planar-constrained hexagonal h-GaN with 25% of the cations replaced by Be and 25% by Sn, zero stress, one Ga24Be12Sn12N48 special quasirandom structure (SQS) by HSE06 on r2SCAN+rVV10 geometries (remark: not checked against measurements) → energy difference from the wurtzite phase, E − E_wurtzite 353.8 meV per formula unit
CH3F* → CH3* + F* on the Al-terminated D0₂₃ ZrAl3(110) surface by r2SCAN+rVV10//rev-vdW-DF2 (remark: the same calculation in rev-vdW-DF2 missed its lab check) → activation energy from the adsorbed reactant 0.51 eV, E_TS − E(gas-phase reactant) 0.17 eV
amorphous indium gallium zinc oxide with an atomic ratio of In:Ga:Zn = 2:3:1, O atom (bonded to 1 In, 2 Ga and 1 Zn at 1.91 to 2.22 Å), defect-free quenched configuration #7 by LAK on r2SCAN geometries (remark: such values missed their lab check; a learned potential made the glass; the sign means little, as η is near 1) → ¹⁷O quadrupolar coupling constant C_Q 2.59 MHz
bare W(110), band of the bend of NH bonded to C and two W (mixed with the bend of CH bonded to two C and W; the higher in wavenumber of 2 such; 2 modes per cell) at the reacting site after the step aniline → NHPh* + H* (aniline dissociates at a bond to H), 1.1 nm² cell by r2SCAN+rVV10 (remark: not checked against measurements; the product may have lower forms) → infrared intensity per cell for polarization perpendicular to the surface 3.2 km/mol
4H-SiC(11-20) with 11.2 F per nm² adsorbed onto the initially bare surface, removal of one surface atom as SiF3(g), A = 1.07 nm² per surface cell by r2SCAN+rVV10 (remark: not checked against measurements; a rebuilt layer, which a real surface needn't reach; an upper bound) → removal energy at the easiest site found, with any ligands taken from the surface 3.98 eV
bare a-InGaZnO4, band of the Ga-C stretch of CH3 bonded to Ga (one mode per cell) at the reacting site after the step AlMe2* → AlMe* + Me* (earlier: AlMe3 monomer dissociates at its bond to Me), A_cell = 1.2 nm² by rev-vdW-DF2 (remark: not checked against measurements; one small patch, and a learned potential made the glass; the product may have lower forms) → infrared intensity per cell for polarization perpendicular to the surface 3.3 km/mol
clean GaN(10-10), surface N atom (bonded to 3 Ga, and to Al of the adsorbate; 0.1 Å above the adsorbate-free surface's top heavy atom; one of 2 alike) beside reacted AlMe3 (split into CH3Al (on Ga and N) and 2 × CH3 (on Ga)), surface concentration Γ = 1.01 nm⁻² by r2SCAN on r2SCAN+rVV10 geometries (remark: other products may be lower) → Bader atomic charge q(N) in the electronic ground state -1.84 e, Bader charge on N in the core-hole state, including the charge of the hole -1.47 e
reaction Ni(CH3CH(CH2)NC(CH3)NCH(CH3)CH3)* → Ni* + CH3CH(CH2)NC(CH3)NCH(CH3)CH3* on Ni/Si-terminated NiSi(010) (axes b < a < c) by harmonic transition-state theory on optB88-vdW//rev-vdW-DF2 (remark: the same calculation in rev-vdW-DF2 missed its lab check on barriers; the barrier may be too low, as DFT didn't follow the whole path) → log10 k_f(200 °C) in s⁻¹ 0.6, log10 k_f(300 °C) in s⁻¹ 2.7, log10 k_f(400 °C) in s⁻¹ 4.2, log10 of the backward rate constant in site⁻¹ s⁻¹ at 300 °C and unit coverages 2.5
hexagonal La2O3 (space group P-3m1), Al on La's site next to interstitial O, charge +1, spin 1/2, about C1 symmetry, nucleus: La with 8 O at 2.31 to 2.97 Å, 2.97 Å from the atom with the most spin by r2SCAN on HSE06 geometries (remark: the isotropic part lacks core polarization) → isotropic HFCC for lanthanum-139 -9.47 MHz, axial component T of the ¹³⁹La A-tensor (A∥ = a_iso + 2T) -1.35 MHz
F_O in amorphous In-Ga-Zn-O (In:Ga:Zn = 1:3:2), O site, pre-defect bonds 1.84/1.85 Å to Ga and 1.99 Å to Zn, E_F = E_C, vs. ½F2 and ½O2 by HSE06 hybrid DFT (remark: a learned potential made the glass; not checked against measurements; one site in one model; it settled at another place or with other bonds) → E_form, charge state +1 -0.38 eV
AlN (space group P63mc), P on N's site at the threading screw (c-type) dislocation, Burgers vector [0001], line along [0001], lowest core structure found, one defect per 10.0 Å of line by dielectric-dependent r2SCAN hybrid on r2SCAN geometries (remark: the same calculation in r2SCAN missed its lab check in Si; the core shifts or is rebuilt, so it depends on the defects' spacing) → binding energy to the dislocation in charge state 0 (positive = attractive) 4.52 eV
Lu_Al at the 180° domain wall parallel to (10-10) in hexagonal wurtzite AlN, zigzag IDB*, defect charge 0 e, 1 defect/185 Å² of domain wall, wall constrained to stay flat while moving by PBEsol on r2SCAN+rVV10 geometries (remark: not checked against measurements) → migration barrier for the domain-wall step through the defect, easier direction 5.526 eV, ΔE‡ of the domain-wall step through the defect, harder direction 5.646 eV, E_a for domain-wall motion past the defect (overall, easy direction) 5.652 eV, ΔE_barrier for the DW to pass the defect, overall, harder direction 5.652 eV, barrier to domain-wall motion in the defect-free reference, same wall area 5.594 eV
clean TiN(100) surface, ordered monolayer of the sulfonic acid C10H5F17O3S (R-SO3H → RSO3* + ½ H2, R = 1H,1H,2H,2H-perfluorodecyl), 2.8 molecules/nm², 1 per cell by rev-vdW-DF2 (remark: this kind of calculation missed its lab check) → d_SAM (top uncoated-surface atom to top adsorbate atom, excl. H) 12.9 Å
amorphous indium gallium zinc oxide with an atomic ratio of In:Ga:Zn = 3:2:1, Zn atom (bonded to 4 O and 1 H; to 5 O without the defect; 2.24 Å from the defect) at an O vacancy with one H 2.0 Å away (charge -1; as H on metal; the missing O was bonded to 3 In and 1 Ga; the metals nearest to the vacant site are Ga at 1.8 Å, In at 1.8 Å, In at 2.2 Å, In at 2.4 Å and Ga at 3.8 Å) by HSE06 on r2SCAN geometries (remark: such values missed their lab check; a learned potential made the glass; it may ionize in a larger cell; metals trap two of the electrons, and in HSE06 such forms are almost never as stable as charge +1) → ⁶⁷Zn quadrupole coupling constant (C_Q) -25.8 MHz
H adatom on a freestanding BiOCl monolayer by r2SCAN+rVV10+SOC (remark: such values missed their lab check) → charge-state transition level (-/2-) referenced to the VBM 3.59 eV, charge-state transition level (-/2-) under the CBM -0.75 eV, CTL (-1/-2) w.r.t. vacuum -4.14 eV
near-interfacial V_Si center in a Si3N4-on-Si(001) stack, d = 1.2 Å into Si from interface 1, site coordinated by 2 N and 2 Si atoms by HISS (remark: one site in one model; shallow levels aren't counted; the defect moves or rebonds away from this site; includes a wider rearrangement of the stack; its rebonding leaves an atom further out short of a bond) → ground-state charge state in the p-type limit (E_F at the Si VBM) 0.00 e, most stable charge state for a Fermi level at the Si conduction-band edge -1 e
monoclinic hafnia (space group P21/c), complex of a substitutional C impurity at the O site and a substitutional Sn impurity at the Hf site, O sublattice position coordinated by 3 Hf atoms, mean separation 2.08 Å, total spin magnetization 1 μB (charge state +3), 0 μB (charge state +2) by HSE06 hybrid DFT (remark: it has rearranged away from the named sites; one charge is never the lowest (negative U); the host also self-traps holes; such energies were too low in their lab check) → vertical emission energy for radiative hole capture at charge state +2 0.95 eV, vertical optical ionization energy, hole to the valence band, initial charge state +3 3.55 eV
F-43m AlP with [Sn_Al] = 1.5×10²¹ cm⁻³ (6.25% of Al sites), neutral dopants arranged periodically, fixed undoped r2SCAN cell, without spin-orbit interaction by TASK on r2SCAN geometries (remark: not checked against measurements) → E_F − E_C (rigid-band approximation, undoped host at the same electron concentration) 0.550 eV, density of states at the Fermi energy for a rigid-band model of the pristine host with equal electron density 5.1e+21 per eV per cm³
indium gallium oxide (amorphous, 2 In per 1 Ga), In atom (neighbours O at 2.06, 2.13, 2.14, 2.20 and 2.24 Å; nearest metal Ga at 3.05 Å; 2.21 Å from the defect) at an O vacancy (charge +2; the missing O was bonded to 1 In and 2 Ga; nearest metals Ga at 2.1 Å, In at 2.2 Å, Ga at 2.6 Å, Ga at 2.8 Å and In at 3.6 Å) by LAK on r2SCAN geometries (remark: such values missed their lab check, which had only other elements; a learned potential made the glass; includes a lasting rearrangement of the glass; the sign means little, as η is near 1) → C_Q(¹¹⁵In) -290 MHz, asymmetry parameter η of the electric field gradient tensor 0.91
neutral hydrolysis of the B–O bond of the borosilicate glass model cluster B(OH)2–OSi(OH)3 in water, in neat water with 2 additional explicit waters, associative route by DLPNO-CCSD(T)/CBS//B3LYP-D4 plus ωB97M-V/SMD solvation (remark: this method missed its lab check) → free energy of the product complex with respect to the isolated reactants at 25 °C 12.2 kJ mol⁻¹
polar orthorhombic (Pca21) ZrO2 with Se on 1.56% of the anion sites, stress-free, Zr32O63Se cell, uniform polarization reversal with oxygen crossing the cation planes, through Pbcm by HSE06 on r2SCAN+rVV10 geometries (remark: not checked against measurements) → energy barrier to polarisation reversal, ΔE_b 137.9 meV per formula unit
nitrogen-doped ZnSe (F-43m) with a dopant concentration of 3.4×10²⁰ atoms/cm³ (1.56% of the selenium replaced), neutral dopants arranged periodically, fixed undoped r2SCAN cell, without spin-orbit interaction by LAK on r2SCAN geometries (remark: the same calculation in HSE06 missed its lab check) → calculated Δ(E_C − E_V) of the pristine host with the same density p of jellium-compensated holes 0.006 eV, optical band gap widening (undoped host, same hole concentration, jellium background) 0.185 eV, optical mass m_opt with the acceptors replaced by host atoms and jellium at the same hole count 0.704 m_0, unscreened Drude plasma frequency of the pure host with equivalent jellium-compensated hole doping 0.820 eV
a free-standing (101) film of 6 cation layers cut from tetragonal (P42/nmc) Hf0.5Zr0.5O2, indexed on a 3.6 × 3.6 × 5.2 Å cell, Hf and Zr in alternate planes, bare, doped with 1 Zn for Hf and 1 O vacancy per 45 Å² cell, dopants in the outermost cation layer by LDA on r2SCAN+rVV10 geometries (remark: the same calculation in r2SCAN+rVV10 missed its lab check; the doped film is only metastable; the doped film is only metastable with the dopants in the middle; includes a rearrangement of a face with the dopants in the middle) → zinc segregation energy relative to the mid-slab position, negative values favorable -1.057 eV per Zn
HfZrO4 (space group Pc), Ta on Hf's site next to Y on Zr's site, polar orthorhombic phase, Hf and Zr in alternate (001) planes, charge 0, atom: Ta with 7 O at 1.93 to 2.26 Å, part of the defect by PBEsol ΔSCF on r2SCAN geometries (remark: such values missed their lab check, which had only other elements; the frozen core may make Ta's shifts 10 to 20% too large) → Ta 4f core-level binding energy shift relative to substitutional Ta on the Hf site in charge state +1 -0.22 eV
h-boron nitride, complex of a substitutional C impurity at the B site and a substitutional Mg impurity at the B site, at the measured lattice, charge 0, atom: N with 1 C at 1.30 Å, 1 B at 1.44 Å and 1 Mg at 1.94 Å, 1.3 Å from the defect by r2SCAN ΔSCF (remark: such values missed their lab check) → N 1s core-level shift relative to the perfect crystal -0.45 eV, initial-state N 1s binding-energy shift with respect to the pristine crystal -0.36 eV, core-hole screening component of the nitrogen 1s XPS chemical shift vs. the defect-free crystal -0.09 eV
gaseous CrCp(OH), name: (cyclopentadienyl)(hydroxo)chromium by r2SCAN-D4//ωB97X-D3(BJ) (remark: not checked against measurements) → vertical IP 6.65 eV, adiabatic IP 6.23 eV, EA_adiab 0.66 eV, anion vertical electron detachment energy (VEDE) 1.20 eV
AlAs (space group F-43m), recoiling Al atom, bonded to 4 As, 144-atom cell at 0 K, kicked about 3° off [110], 38° from pointing at a bonded neighbour, on a line that passes 0.2 Å from the Al atom 4.0 Å ahead by r2SCAN molecular dynamics (remark: not checked against measurements; from the kinematics of one head-on collision with a free atom) → minimum hydrogen ion kinetic energy to reach the recoil threshold for any stable defect 82.1 eV, minimum helium ion kinetic energy to reach the recoil threshold for any stable defect 25.3 eV, minimum boron ion kinetic energy to reach the recoil threshold for any stable defect 14.0 eV, minimum fluorine ion kinetic energy to reach the recoil threshold for any stable defect 11.8 eV, minimum argon ion kinetic energy to reach the recoil threshold for any stable defect 11.8 eV, minimum arsenic ion kinetic energy to reach the recoil threshold for any stable defect 14.6 eV
uncovered (111) face of rhodium, band of the skeletal bend at C bonded to Ni, O and Rh (mixed with the skeletal bend at Ni bonded to three C and three Rh; skeletal bend at Rh bonded to C, Ni and 9 Rh; the higher in wavenumber of 2 such; 3 modes per cell) at the reacting site after the step Ni(CO)4 → Ni(CO)3* + CO*, A_cell = 1.0 nm² by DFT (PBEsol) (remark: not checked against measurements; the product may have lower forms) → infrared intensity per cell for polarization perpendicular to the surface 2.6 km/mol
monoclinic zirconium dioxide, complex of a substitutional N impurity at the O site and a substitutional N impurity at the O site, charge +1, spin 1/2, on the O site with 3 Zr at a mean 2.09 Å and the O site with 3 Zr at a mean 2.09 Å, about C1 symmetry, nucleus: Zr with 6 O at 2.06 to 2.29 Å and 1 N at 2.21 Å, 2.21 Å from the atom with the most spin by r2SCAN on HSE06 geometries (remark: the isotropic part lacks core polarization; in a test radical the isotropic part was over 25% off the all-electron value) → Zr-91 spin-dipolar hyperfine constant A_dip (A∥ = A_iso + 2A_dip) -0.96 MHz
bilayer of WSiGeN4 (N-Si-N-W-N-Ge-N from the bottom) on WSiGeN4 (N-Ge-N-W-N-Si-N from the bottom) midway between AbBcBbA BcCaCcB and AbBcBbA CaAbAaC stacking, bottom-up stacking notation, uppercase anions by DFT-LDA (remark: not checked against measurements) → relative energy with respect to AbBcBbA BcCaCcB stacking 11.88 meV per unit cell, interlayer separation measured between the facing planes of atoms 3.097 Å
reaction ZrCp2Cl2* → Zr(cyclo[CCHCHCHCH])CpCl2* + H* on Si-terminated ZrSi2(021) (axes c < a < b) by RPBE//rev-vdW-DF2 (remark: this method puts whole depositions too far uphill) → Δ_rE for separately adsorbed species -0.77 eV
amorphous indium gallium zinc oxide with an atomic ratio of In:Ga:Zn = 3:1:1, metal with a share of the trapped electrons at interstitial H (charge -1; with two electrons trapped on metals) by r2SCAN meta-GGA (remark: such values missed their lab check, which had only other elements; a learned potential made the glass; most sites may ionize in a larger cell; some sites aren't minima in HSE06; most sites include a lasting rearrangement of the glass; most sites are probably less stable than at charge +1) → mean magnitude of the ¹¹⁵In quadrupolar coupling constant C_Q over the 9 sites coordinated by 5 O 184 MHz